DFT results

Na2LaYTe2S2 (space group P2/m) / optB88-vdW (remark: doubtful: it includes the strain energy of another functional's geometry) / energy of mixing from Na2LaYS4 and Na2LaYTe4 in the P2/m structure: 76.59 meV/atom